{"formula": "LaIrPtAl2", "sg": "P4/nmm", "xc": "r2SCAN", "n(Pt 5d) per atom summed over filled states": 9.0, "occupied Pt 5d band centre relative to E_F [eV]": -3.82, "n(Al 3p) per atom summed over filled states": 2.1, "occupied Al 3p band centre relative to E_F [eV]": -3.37}